Computed values

CCSD(T)//ωB97X-D3(BJ) run on gaseous Mo(O)H, name: hydridooxomolybdenum (remark: not checked against measurements; a ground state's spin is unsure) finished: AEA = 1.19 eV, anion VDE = 1.22 eV
PBEsol on r2SCAN geometries run on Be_i in amorphous Si3N4, charge state q = 0, lowest-energy site per supercell, averaged over supercells (remark: not checked against measurements; a learned potential made the glass; the guest binds to a flaw of the glass in some cells) finished: solution energy with respect to elemental bulk Be = -0.60 eV, solution energy relative to an isolated Be atom = -4.59 eV
r2SCAN run on baddeleyite (ZrO2), chlorine–fluorine defect pair (Cl_O–F_O), +2 charge state, on the oxygen site with 3 zirconium neighbors between 2.05 and 2.16 Å finished: net Bader charge of one oxygen atom located 3.3 Å from the centre of the defect = -1.36 e, net Bader charge of one oxygen atom located 3.4 Å from the centre of the defect = -1.33 e, mean Bader charge on 2 O atoms at 3.5 Å from the defect centre = -1.29 e, net Bader charge of one oxygen atom located 3.7 Å from the centre of the defect = -1.29 e, net Bader charge of one oxygen atom located 3.9 Å from the centre of the defect = -1.35 e, net Bader charge of one zirconium atom located 3.9 Å from the centre of the defect = 2.64 e
G0W0@r2SCAN + r2SCAN relaxation energies run on Ta3N5 in Cmcm, B on N's site, on the 4c site with 4 Ta neighbours at a mean 2.14 Å (remark: an unsure finite-size correction; not converged with the cell's size; not checked against measurements) finished: (5+/6+) thermodynamic transition level above the valence band edge = 1.12 eV
r2SCAN+rVV10 run on surface-hydroxylated m-HfO2(-111) (2.3 OH_t and 2.3 OH_br per nm²), Ga atom (bonded to 3 C, and to O of the surface) of intact adsorbed GaMe3, coverage 0.76 × 10¹⁴ cm⁻² finished: minimum bond distance r_min(Ga–C) = 1.97 Å, longest Ga–C bond length = 2.00 Å, adsorbate–surface Ga–O bond length = 2.07 Å, z coordinate relative to the highest non-hydrogen atom of the slab without adsorbate = 1.5 Å
B2GP-PLYP-D3(BJ)//ωB97X-D3(BJ) run on gas-phase dissociative electron attachment e⁻ + C5F10O → i-C3F7⁻ + CF3CO, parent molecule: perfluoro(3-methyl-2-butanone) (remark: not checked against measurements) finished: thermodynamic threshold (T = 0 K) = 0.69 eV
r2SCAN+rVV10 run on Ca/1H-WS2 free-standing monolayer with a four-S vacancy cluster made of two adjacent empty columns (one Ca atom), at the saddle point for penetration through the sheet finished: E_def(sheet) = 3.40 eV
r2SCAN run on diamond (Fd-3m structure) in which nitrogen substitutes for 0.781% of the carbon atoms (1.4×10²¹ impurities per cubic centimeter), periodic dopant array, charge state q = 0, cell fixed to the undoped r2SCAN lattice, local symmetry 3m, no SOC (remark: not checked against measurements) finished: fraction of the conduction band edge state on nitrogen = 3.8 %, Ec(minority spin) − Ec(majority spin) = -0.165 eV